{"compound": "IrAl", "space_group": "Pm-3m", "system": "randomly placed interstitial N atoms, 2.8 per 100 lattice sites, begun on the site that a DFT search chose, atoms at rest, averaged over directions", "method": "r2SCAN + Kubo-Greenwood on PBEsol geometries", "remark": "not checked against measurements; over 15% unsure, as the sampled cells differ; the extrapolation to zero broadening is over 20% unsure; spin-orbit coupling, which is left out, would probably raise it; the interstitials may not be on their most stable site; another site could change it twofold or more; many interstitials left their starting site", "residual resistivity ρ0 [micro-ohm cm]": 60.6, "concentration-normalised residual resistivity of the defects [μΩ cm per % of sites]": 21}
{"compound": "HfN", "space_group": "Fm-3m", "system": "randomly placed Mo atoms on Hf sites, 2.9 per 100 lattice sites, or 6% of the Hf sites, atoms at rest, averaged over directions", "method": "PBEsol + Kubo-Greenwood", "remark": "not checked against measurements", "residual resistivity ρ0 [micro-ohm cm]": 26.1, "concentration-normalised residual resistivity of the defects [μΩ cm per % of sites]": 9.0}
{"compound": "titanium disilicide", "space_group": "No. 63", "system": "randomly distributed Ti vacancies, 3.0 per 100 lattice sites, or 9% of the Ti sites, atoms at rest, averaged over directions", "method": "r2SCAN + Kubo-Greenwood on PBEsol geometries", "remark": "not checked against measurements", "residual resistivity ρ0 [micro-ohm cm]": 147, "concentration-normalised residual resistivity of the defects [μΩ cm per % of sites]": 49}
{"compound": "TaC", "space_group": "Fm-3m", "system": "randomly placed Al atoms on Ta sites, 5.8 per 100 lattice sites, or 12% of the Ta sites, atoms at rest, averaged over directions", "method": "PBEsol + Kubo-Greenwood", "remark": "not checked against measurements", "residual resistivity ρ0 [micro-ohm cm]": 25.4, "concentration-normalised residual resistivity of the defects [μΩ cm per % of sites]": 4.4}
{"compound": "Al6Re", "space_group": "Cmcm", "system": "antisite disorder, long-range order parameter 0.00, where 1 is ordered and 0 random, atoms at rest, averaged over directions", "method": "r2SCAN + Kubo-Greenwood on PBEsol geometries", "remark": "not checked against measurements; the perfect host distorts too; the lattice partly rebuilt itself on relaxing; a cell changed shape, which a film might not allow; not fully relaxed", "residual resistivity ρ0 [micro-ohm cm]": 150}
{"compound": "Al-Li compound Al3Li", "space_group": "No. 221", "system": "randomly distributed Li vacancies, 5.8 per 100 lattice sites, or 23% of the Li sites, atoms at rest, averaged over directions", "method": "PBEsol + Kubo-Greenwood", "remark": "not checked against measurements; the extrapolation to zero broadening is over 20% unsure", "residual resistivity ρ0 [micro-ohm cm]": 1.4, "concentration-normalised residual resistivity of the defects [μΩ cm per % of sites]": 0.24}
{"compound": "ruthenium monoaluminide", "space_group": "No. 221", "system": "randomly distributed Ru vacancies, 2.8 per 100 lattice sites, or 6% of the Ru sites, atoms at rest, averaged over directions", "method": "r2SCAN + Kubo-Greenwood on PBEsol geometries", "remark": "not checked against measurements", "residual resistivity ρ0 [micro-ohm cm]": 18.6, "concentration-normalised residual resistivity of the defects [μΩ cm per % of sites]": 6.6}
{"compound": "Ru-Al compound Ru2Al3", "space_group": "No. 139", "system": "randomly distributed Ru vacancies, 12.0 per 100 lattice sites, or 30% of the Ru sites, atoms at rest, averaged over directions", "method": "LDA + Kubo-Greenwood on PBEsol geometries", "remark": "not checked against measurements", "residual resistivity ρ0 [micro-ohm cm]": 160, "concentration-normalised residual resistivity of the defects [μΩ cm per % of sites]": 13}
{"compound": "Al-Ca compound Al2Ca", "space_group": "No. 227", "system": "anti-site disordering, long-range order parameter 0.76, where 1 is ordered and 0 random, atoms at rest, averaged over directions", "method": "LDA + Kubo-Greenwood on PBEsol geometries", "remark": "not checked against measurements", "residual resistivity ρ0 [micro-ohm cm]": 82.5}
{"compound": "rhodium aluminide", "space_group": "No. 221", "system": "randomly distributed substitutional F on Rh sites, 2.8 per 100 lattice sites, or 6% of the Rh sites, atoms at rest, averaged over directions", "method": "LDA + Kubo-Greenwood on PBEsol geometries", "remark": "not checked against measurements; many defects may have changed form on relaxing", "residual resistivity ρ0 [micro-ohm cm]": 75.7, "concentration-normalised residual resistivity of the defects [μΩ cm per % of sites]": 27}
{"compound": "Co", "space_group": "P63/mmc", "system": "randomly placed interstitial H atoms, 3.1 per 100 lattice sites, begun with parallel moments, atoms at rest, averaged over directions, two spin channels in parallel", "method": "LDA + Kubo-Greenwood on PBEsol geometries", "remark": "not checked against measurements; the extrapolation to zero broadening is over 20% unsure; may be somewhat high, as the method gives the perfect crystal a resistivity too; spin mixing could raise it; functionals differ widely on it", "residual resistivity ρ0 [micro-ohm cm]": 3.1, "concentration-normalised residual resistivity of the defects [μΩ cm per % of sites]": 0.99}
{"compound": "tungsten silicide", "space_group": "No. 139", "system": "randomly distributed substitutional B on Si sites, 3.2 per 100 lattice sites, or 5% of the Si sites, atoms at rest, averaged over directions", "method": "PBEsol + Kubo-Greenwood", "remark": "not checked against measurements; the extrapolation to zero broadening is over 20% unsure; the host has few or slow carriers, so it may be off severalfold", "residual resistivity ρ0 [micro-ohm cm]": 8.7, "concentration-normalised residual resistivity of the defects [μΩ cm per % of sites]": 2.7}
{"compound": "Ta2N", "space_group": "P-3m1", "system": "randomly placed Al atoms on Ta sites, 12.1 per 100 lattice sites, or 18% of the Ta sites, atoms at rest, averaged over directions", "method": "PBEsol + Kubo-Greenwood", "remark": "not checked against measurements", "residual resistivity ρ0 [micro-ohm cm]": 99.3, "concentration-normalised residual resistivity of the defects [μΩ cm per % of sites]": 8.2}
{"compound": "molybdenum", "space_group": "No. 229", "system": "randomly distributed substitutional Al on Mo sites, 12.0 per 100 lattice sites, atoms at rest, averaged over directions", "method": "LDA + Kubo-Greenwood on PBEsol geometries", "remark": "not checked against measurements", "residual resistivity ρ0 [micro-ohm cm]": 77.3, "concentration-normalised residual resistivity of the defects [μΩ cm per % of sites]": 6.4}
{"compound": "ruthenium monosilicide", "space_group": "No. 221", "system": "randomly distributed Si vacancies, 6.1 per 100 lattice sites, or 12% of the Si sites, atoms at rest, averaged over directions", "method": "PBEsol + Kubo-Greenwood", "remark": "not checked against measurements", "residual resistivity ρ0 [micro-ohm cm]": 34.6, "concentration-normalised residual resistivity of the defects [μΩ cm per % of sites]": 5.6}
{"compound": "amorphous phase of W80C20", "system": "melt-quenched, atoms at rest", "method": "PBEsol + Kubo-Greenwood", "remark": "the same calculation in r2SCAN missed its lab check on glasses; a learned potential made the glass", "residual resistivity [micro-ohm cm]": 141}